DFT results

Compound, Space group, Case, Functional, Computed band gap [eV]
CdHg₃Zn₃Te₇ (cadmium mercury zinc telluride), R3m, "+2.4% (0001) biaxial strain, out-of-plane dimension fixed", r²SCAN, 0.2